compound  space group  system  method  remark  result
monoclinic Cu₅NiRh₂  C2/m  -  r²SCAN  -  DOS near EF (about ±0.2 eV) 0.640 states/eV per atom; spin polarization around the Fermi energy -28.60 %; largest local magnetic moment (spin contribution) 0.529 μ_B
hexagonal NiLaGe  P6₃/mmc  -  TM  -  DOS near EF (about ±0.2 eV) 1.015 states/eV per atom
monoclinic FeNbTi₃  C2/m  P = 6 GPa  GGA-PBEsol  -  DOS near EF (about ±0.2 eV) 0.987 states/eV per atom
trigonal MoNbCN  P3m1  -  r²SCAN+rVV10  -  DOS near EF (about ±0.2 eV) 0.376 states/eV per atom
V5RuGe2  P-4m2  -  r²SCAN+SOC  -  DOS near EF (about ±0.2 eV) 0.516 states/eV per atom
tetragonal CoLaGe₃  I4mm  ε_biax = +2% in the (001) plane, all other strains zero  r²SCAN  -  DOS near EF (about ±0.2 eV) 0.383 states/eV per atom; energy difference ΔE with respect to the unstrained lattice 10.66 meV per atom; mean in-plane stress (negative in compression) 4.549 GPa
monoclinic Sn₂NbSe₂S₄  C2/m  ε_biax = +1.5% in the (001) plane, all other strains zero  rVV10  -  DOS near EF (about ±0.2 eV) 0.343 states/eV per atom; energy difference ΔE with respect to the unstrained lattice 3.185 meV per atom; mean in-plane stress (negative in compression) 1.353 GPa
tetragonal Al₃AgMn₂  P4/mmm  -  WC  -  DOS near EF (about ±0.2 eV) 0.498 states/eV per atom; spin polarization around the Fermi energy -28.73 %; largest local magnetic moment (spin contribution) 2.026 μ_B; MAE (positive for easy axis) 0.100 meV per atom; volumetric magnetocrystalline anisotropy Kmc (positive for easy axis, negative for easy plane) 1.163 MJ/m³; orbital contribution to the magnetic moment of the most magnetic element 0.042 μ_B
orthorhombic ZnSc₃C  Cmcm  at the lattice parameters of Sc₃ZnO  vdW-DF2  -  DOS near EF (about ±0.2 eV) 1.168 states/eV per atom
hexagonal SnAg  P6₃/mmc  -  revTPSS  -  DOS near EF (about ±0.2 eV) 0.358 states/eV per atom; ⟨vF⟩ 11.63 10⁵ m/s; energy relative to the CsCl-type phase -23.01 meV per atom
tetragonal MnBiCu₂Se₄  I4̄2m  -  GGA-PBEsol  -  DOS near EF (about ±0.2 eV) 0.359 states/eV per atom; spin polarization around the Fermi energy 92.26 %; largest local magnetic moment (spin contribution) 3.663 μ_B
tetragonal Zn₅Pd₄Rh  P4/mmm  ε_[001] = +2%, uniaxial  r²SCAN  -  DOS near EF (about ±0.2 eV) 0.300 states/eV per atom; energy difference ΔE with respect to the unstrained lattice 2.332 meV per atom; σ (uniaxial, tension positive) 2.502 GPa
hexagonal Fe₃CeB₂  P6/mmm  -  r²SCAN  doubtful: it relaxed to a cell whose proportions differ from the given one's by over 8%  DOS near EF (about ±0.2 eV) 0.882 states/eV per atom; spin polarization around the Fermi energy -67.15 %; largest local magnetic moment (spin contribution) 1.694 μ_B
orthorhombic FeNiLa₂Si₄  Amm2  -  r²SCAN  -  DOS near EF (about ±0.2 eV) 0.513 states/eV per atom; spin polarization around the Fermi energy -10.22 %; largest local magnetic moment (spin contribution) 2.084 μ_B
hexagonal CuYGe  P6̄m2  -  GGA-PBEsol  -  DOS near EF (about ±0.2 eV) 0.538 states/eV per atom; ⟨vF⟩ 5.168 10⁵ m/s
tetragonal In₅Pd  P4/mmm  ε_[110] = +1.5%, uniaxial  DFT-LDA  -  DOS near EF (about ±0.2 eV) 0.362 states/eV per atom; energy difference ΔE with respect to the unstrained lattice 0.744 meV per atom; σ (uniaxial, tension positive) 0.660 GPa
phi-AgIn2  I4/mcm  -  optB88-vdW  -  DOS near EF (about ±0.2 eV) 0.408 states/eV per atom
rhombohedral Rh₅AgNi  R3m  -  r²SCAN  -  DOS near EF (about ±0.2 eV) 1.113 states/eV per atom; spin polarization around the Fermi energy -7.16 %; largest local magnetic moment (spin contribution) 0.853 μ_B
monoclinic NiSc₅  C2/m  P = 8 GPa  BLYP  -  DOS near EF (about ±0.2 eV) 1.201 states/eV per atom
Ti2S3Te  P3m1  at 6 GPa  LDA (VWN)  -  DOS near EF (about ±0.2 eV) 0.360 states/eV per atom
body-centered cubic V  -  (111) biaxial strain, ε = +1%  AM05  -  DOS near EF (about ±0.2 eV) 1.732 states/eV per atom; ⟨vF⟩ 4.064 10⁵ m/s; energy difference ΔE with respect to the unstrained lattice -0.366 meV per atom; mean in-plane stress (negative in compression) 0.254 GPa
Hf4C3N  Cmmm  -  rSCAN  -  DOS near EF (about ±0.2 eV) 0.147 states/eV per atom
cubic AlOs₃  Fm3̄m  -  TM  -  DOS near EF (about ±0.2 eV) 1.023 states/eV per atom; ⟨vF⟩ 2.622 10⁵ m/s
orthorhombic AgPd₃Fe  Cmcm  -  r²SCAN+rVV10  -  DOS near EF (about ±0.2 eV) 0.462 states/eV per atom; spin polarization around the Fermi energy -48.15 %; largest local magnetic moment (spin contribution) 3.553 μ_B